{"compound": "Ag4I8K2LiNa", "space_group": "P222, No. 16", "method": "r2SCAN", "remark": "doubtful: the cell and its end members may not have kept one structure", "enthalpy of mixing ΔH_mix from the I222 end members KLiAg2I4 and KNaAg2I4 [meV atom⁻¹]": 4.535}